At the DD-PBE0 on HSE06 geometries level, C on Si's site next to S on Si's site in diamond cubic Si (Fd-3m) (charge +1, spin 1/2, about C3v symmetry, nucleus: C with 3 Si at 1.91 Å, part of the defect and with the most spin) (remark: sensitive to the k-mesh) shows a N↑ − N↓ in the atom's Voronoi cell of 0.460 electrons. At the r2SCAN on HSE06 geometries level, Mo on Hf's site in monoclinic HfO2 (P21/c) (charge -1, spin 3/2, about C1 symmetry, nucleus: Hf with 7 O at 2.05 to 2.24 Å, 3.16 Å from the atom with the most spin) shows a N↑ − N↓ in the atom's Voronoi cell of 0.004 electrons. According to PBEsol on HSE06 geometries, a F interstitial neighboring a F interstitial in 4H-SiC (4H polytype, charge -1, spin 1/2, about Cs symmetry, nucleus: Si with 4 C at 1.85 to 1.89 Å, 4.36 Å from the atom with the most spin, mean of 2 alike) (remark: this charge is never the stable one) has a N↑ − N↓ in the atom's Voronoi cell of 0.013 electrons.